Calculated properties

PBEsol predicts that orthorhombic AuSb (Pnma) has a density of states within about 0.4 eV of the Fermi level of 0.385 states/eV per atom.